Calculated properties

According to DFT-PBEsol, mercury replacing aluminum in trigonal NbWAlC (P-3m1) (substitution level 1/8) has a density of states within about 0.4 eV of the Fermi level of 0.420 states/eV per atom. At the r2SCAN+SOC level, a neutral phosphorus vacancy in tetragonal BaIr2BP (I4mm) (supercell size: 25 atoms) shows a density of states within about 0.4 eV of the Fermi level of 0.376 states/eV per atom. At the DFT-PBEsol level, tetragonal Ru2PtGa3 (P4/mmm) shows a density of states within about 0.4 eV of the Fermi level of 0.502 states/eV per atom. According to HISS+SOC, Hf3PdNiCuAl3 (P-6) has a density of states within about 0.4 eV of the Fermi level of 0.388 states/eV per atom. According to rev-vdW-DF2, a neutral Bi vacancy in Pd6AgBi (P4/mmm) (32-atom cell) has a density of states within about 0.4 eV of the Fermi level of 0.925 states/eV per atom. At the DFT-PBEsol level, a neutral tin antisite on the gold site (site 3 of 3) in tetragonal Pd7Au6Sn3 (P4/mmm) (supercell size: 32 atoms) shows a density of states within about 0.4 eV of the Fermi level of 0.358 states/eV per atom. At the SCAN level, Au substituting for Nb in 2H-NbS2 (P63/mmc) (1 in 8) (remark: doubtful: the cells may differ in a second way, such as a distortion that only some of them made, so their differences needn't come from the stated change) shows a density of states within about 0.4 eV of the Fermi level of 0.426 states/eV per atom. At the DFT (LDA) level, monoclinic hafnium disilicide (C2/c) shows a density of states within about 0.4 eV of the Fermi level of 0.266 states/eV per atom. According to DFT-PBEsol, Ge substituting for C (next to 3 Si and 1 Ti) in NbTi2Si2C5 (P3m1) (1 in 15) has a density of states within about 0.4 eV of the Fermi level of 0.309 states/eV per atom. At the r2SCAN+SOC level, a neutral platinum antisite on the bismuth site (site 2 of 2) in tetragonal PtPd12Bi3 (P4/mmm) (supercell size: 32 atoms) shows a density of states within about 0.4 eV of the Fermi level of 0.851 states/eV per atom. At the hybrid DFT (HSE06) level, tin replacing niobium (site 2 of 3) in tetragonal TiNb7 (I4/mmm) (substitution level 1/28) shows a density of states within about 0.4 eV of the Fermi level of 1.043 states/eV per atom. According to DFT (r2SCAN), zirconium replacing hafnium in cubic HfFe4Al (F-43m) (substitution level 1/4) has a density of states within about 0.4 eV of the Fermi level of 0.735 states/eV per atom, a spin polarisation near the Fermi level of -21.83 %, a net spin moment of the cell of 29.69 μB and a largest spin moment on one atom of 2.256 μB. According to PBEsol+SOC, cubic DyAgCu4 (F-43m) has a density of states within about 0.4 eV of the Fermi level of 1.216 states/eV per atom, a largest spin moment on one atom of 4.610 μB and a largest orbital moment on one atom, in size of 2.759 μB. At the DFT-PBEsol level, tantalum replacing scandium in hexagonal scandium monotelluride (P6_3/mmc) (substitution level 1/16) shows a density of states within about 0.4 eV of the Fermi level of 0.682 states/eV per atom. At the DFT-PBEsol level, silver replacing ruthenium in hexagonal Mo2Ru3Ni3 (P-6m2) (substitution level 1/9) shows a density of states within about 0.4 eV of the Fermi level of 0.826 states/eV per atom. At the DFT-PBEsol level, monoclinic Nb2TiC3 (C2/m) shows a density of states within about 0.4 eV of the Fermi level of 0.337 states/eV per atom. According to DFT (r2SCAN), silver replacing palladium in tetragonal FeCoPd2P2 (P-4m2) (substitution level 1/8) has a density of states within about 0.4 eV of the Fermi level of 0.486 states/eV per atom. According to DFT (LDA), a neutral platinum vacancy in tetragonal Pt2NiGa (P4/mmm) (supercell size: 32 atoms) has a density of states within about 0.4 eV of the Fermi level of 0.903 states/eV per atom. At the r2SCAN+SOC level, monoclinic Pd4AuAl (C2/m) shows a density of states within about 0.4 eV of the Fermi level of 0.505 states/eV per atom. According to MS0, cadmium replacing calcium in tetragonal BaCaFe2O6 (P4/mmm) (substitution level 1/4) has a density of states within about 0.4 eV of the Fermi level of 0.208 states/eV per atom, a spin polarisation near the Fermi level of -15.03 %, a net spin moment of the cell of 29.43 μB and a largest spin moment on one atom of 3.186 μB. At the DFT (r2SCAN) level, aluminum replacing magnesium (next to 3 Ca, 1 Mg and 12 Zn) in monoclinic CaMg3Zn8 (Cm) (substitution level 1/9) shows a density of states within about 0.4 eV of the Fermi level of 0.286 states/eV per atom. According to vdW-DF3-opt1, rhombohedral AuSn3Te4 (R3m) has a density of states within about 0.4 eV of the Fermi level of 0.388 states/eV per atom. According to DFT (r2SCAN), a neutral rhodium vacancy (site 3 of 3) in tetragonal La2Rh4AuAs3 (P-4m2) (supercell size: 30 atoms) has a density of states within about 0.4 eV of the Fermi level of 0.582 states/eV per atom. At the DFT-PBEsol level, cobalt replacing nickel in cubic ScTiIrNi (F-43m) (substitution level 1/8) shows a density of states within about 0.4 eV of the Fermi level of 0.860 states/eV per atom, a spin polarisation near the Fermi level of 1.05 % and a largest spin moment on one atom of 0.808 μB. At the OFR2 level, gold replacing platinum in monoclinic MnPt2Ag (P2/m) (substitution level 1/16) shows a density of states within about 0.4 eV of the Fermi level of 0.559 states/eV per atom, a net spin moment of the cell of 0.000 μB and a largest spin moment on one atom of 3.807 μB. According to hybrid DFT (HSE06), a neutral Ag interstitial in LaYAgZn (P4mm) (32-atom cell) has a density of states within about 0.4 eV of the Fermi level of 0.674 states/eV per atom. At the DFT (r2SCAN) level, a neutral aluminum interstitial in cubic V3Ir4Al8 (Pm-3m) (supercell size: 30 atoms) shows a density of states within about 0.4 eV of the Fermi level of 0.351 states/eV per atom, a spin polarisation near the Fermi level of 35.61 %, a net spin moment of the cell of 16.41 μB and a largest spin moment on one atom of 2.296 μB. According to optB88-vdW, triclinic W3VS7Te (P1) (remark: doubtful) has a density of states within about 0.4 eV of the Fermi level of 0.333 states/eV per atom. According to DFT (LDA), tetragonal AgBF5 (P4/n) has a density of states within about 0.4 eV of the Fermi level of 0.144 states/eV per atom. According to hybrid DFT (HSE06), monoclinic Pd2Cu3 (C2/m) has a density of states within about 0.4 eV of the Fermi level of 0.215 states/eV per atom. At the DFT-PBEsol level, silver replacing cobalt in full-Heusler Co2FeAl (substitution level 1/16) shows a density of states within about 0.4 eV of the Fermi level of 0.524 states/eV per atom, a spin polarisation near the Fermi level of -20.96 %, a net spin moment of the cell of 39.1 μB and a largest spin moment on one atom of 2.750 μB. According to DFT-PBEsol, a neutral zinc interstitial in hexagonal Sc3Co2Zn3 (P-62m) (supercell size: 24 atoms) has a density of states within about 0.4 eV of the Fermi level of 0.765 states/eV per atom.